Calculated properties

## alpha-Al2O3 [R-3c], Ca on Al's site next to Ca on Al's site, in its lowest form at each charge
DD-r2SCAN results
remark: the supercell may bias an open shell's anisotropy; not checked against measurements
∂E^f/∂ε_biax, (001) plane, tensile ε > 0, q = -1, EF = VBM: -885 meV/%
dE_f/dε for uniaxial stress ∥ [100] (ε > 0 in tension, q = -1, EF = E_VBM, min. over orientations): -366 meV/%
strain coefficient of the formation energy (tension positive) for uniaxial loading along [100] with free lateral relaxation, most positive over orientations, charge -1, Fermi level at EV: -274 meV/%

## beta-gallia [#12], Fe_{Ga}-C_{O} associate, in its lowest form at each charge
DD-r2SCAN results
remark: the supercell may bias an open shell's anisotropy; not checked against measurements
∂E^f/∂ε_biax, (001) plane, tensile ε > 0, q = +1, EF = VBM: -266 meV/%
∂E_form/∂ε for [100] uniaxial loading with free lateral relaxation, tensile strain positive, charge +1, Fermi energy at the VBM: -115 meV/%